Simulation summary

LDA predicts that Li2TaNbO6 in R-3, rhombohedral has a mean electron effective mass of 0.61 electron masses.